Calculated properties

## monoclinic Bi3CuO6 (space group #10)
DFT (r2SCAN) results
atomic volume: 14.6 Å^3/atom